Computed values

Ni4Ag5Sn3 intermetallic [P3m1] | PBEsol | density of states N(E) averaged over approximately EF ± 0.4 eV 0.528 states/eV per atom
AuZn intermetallic [Pm-3m], on the lattice of MnZn | SCAN | density of states N(E) averaged over approximately EF ± 0.4 eV 0.207 states/eV per atom
SrIrCd4 [Pmma], -1.5% biaxial strain in the (001) plane | PBEsol | density of states N(E) averaged over approximately EF ± 0.4 eV 0.439 states/eV per atom | energy relative to the unstrained structure 2.949 meV/atom | mean in-plane stress σ∥ (positive = tensile) -1.328 GPa
copper iron selenide Cu5FeSe6 [P3m1], -3% biaxial strain in the (0001) plane | PBEsol | density of states N(E) averaged over approximately EF ± 0.4 eV 0.561 states/eV per atom | largest local spin magnetic moment μ_spin 0.000 Bohr magnetons | mean in-plane stress σ∥ (positive = tensile) -3.629 GPa
hafnium cobalt germanide Hf4Co7Ge6 [Im-3m] | PBEsol (remark: doubtful: the average over energy may be far from the value at the Fermi level itself, and can even change the other way) | density of states N(E) averaged over approximately EF ± 0.4 eV 0.449 states/eV per atom
Si8CGe7 [Amm2], -1% uniaxial strain along [100] | GFN1-xTB (tight binding) | density of states N(E) averaged over approximately EF ± 0.4 eV 0.085 states/eV per atom | energy relative to the unstrained structure 0.763 meV/atom | uniaxial normal stress (compression negative) -1.149 GPa
RuCoNi2Si8 [P2/m], at 7.5 GPa | r2SCAN | density of states N(E) averaged over approximately EF ± 0.4 eV 0.234 states/eV per atom
ScRh6C2S2 [Pm] | BLYP | density of states N(E) averaged over approximately EF ± 0.4 eV 0.646 states/eV per atom
tungsten hafnium tin sulfide W2HfSnS8 [C2/m] | r2SCAN | density of states N(E) averaged over approximately EF ± 0.4 eV 0.377 states/eV per atom
niobium molybdenum oxide Nb3MoO8 [Cmmm] | SCAN (remark: doubtful: the cells may be in different spin or electronic states, so their differences needn't come from the stated change) | density of states N(E) averaged over approximately EF ± 0.4 eV 0.255 states/eV per atom | spin polarization around the Fermi energy -44.24 % | largest local spin magnetic moment μ_spin 2.055 Bohr magnetons
Au3Ga3Se5Te [Cm] | PBE+D3(BJ) | density of states N(E) averaged over approximately EF ± 0.4 eV 0.314 states/eV per atom
cadmium tin selenide Cd3Sn5Se8 [Fmm2] | vdW-DF-C09 (remark: doubtful) | density of states N(E) averaged over approximately EF ± 0.4 eV 0.201 states/eV per atom
BaPb3 intermetallic [R-3m] | PBE+D3(BJ) | density of states N(E) averaged over approximately EF ± 0.4 eV 0.480 states/eV per atom
calcium manganese nitride Ca2Mn2N [P4/mmm], +1% biaxial strain in the (001) plane | PBE | density of states N(E) averaged over approximately EF ± 0.4 eV 0.815 states/eV per atom | energy relative to the unstrained structure 1.315 meV/atom | mean in-plane stress σ∥ (positive = tensile) 0.996 GPa
ordered Hf0.25Ti0.75Ge0.5Si1.5 [P2] | PBEsol | density of states N(E) averaged over approximately EF ± 0.4 eV 0.364 states/eV per atom
MnRu intermetallic [Amm2] | AM05 | density of states N(E) averaged over approximately EF ± 0.4 eV 1.064 states/eV per atom
LiAg2Al intermetallic [P4/mmm], P4/mmm order with 33% unlike pairs | TPSS (remark: doubtful) | density of states N(E) averaged over approximately EF ± 0.4 eV 0.285 states/eV per atom
Mo3VS7Se [Cm], at 2 GPa | r2SCAN (remark: doubtful) | density of states N(E) averaged over approximately EF ± 0.4 eV 0.240 states/eV per atom
MnVO4 [P21/c], +2.4% biaxial strain in the (010) plane | LDA | density of states N(E) averaged over approximately EF ± 0.4 eV 0.488 states/eV per atom | spin polarization around the Fermi energy 13.32 % | largest local spin magnetic moment μ_spin 2.884 Bohr magnetons
tin tungsten chromium sulfide Sn2WCrS8 [Pmm2] | r2SCAN (remark: doubtful: the cells may differ in a second way, such as a distortion that only some of them made, so their differences needn't come from the stated change) | density of states N(E) averaged over approximately EF ± 0.4 eV 0.357 states/eV per atom
TaW2SnSe3S5 [P3m1] | rVV10 | density of states N(E) averaged over approximately EF ± 0.4 eV 0.327 states/eV per atom
barium hafnium telluride Ba3Hf2Te7 [I4/mmm] | PBEsol | density of states N(E) averaged over approximately EF ± 0.4 eV 0.161 states/eV per atom
hafnium zirconium niobium oxide HfZr2Nb2O10 [R-3m], +2% biaxial strain in the (0001) plane | PBE (remark: doubtful) | density of states N(E) averaged over approximately EF ± 0.4 eV 0.513 states/eV per atom
Y2CoGa8 intermetallic [P4/mmm], -2% uniaxial strain along [001] | r2SCAN | density of states N(E) averaged over approximately EF ± 0.4 eV 0.327 states/eV per atom | energy relative to the unstrained structure 3.465 meV/atom | uniaxial normal stress (compression negative) -2.930 GPa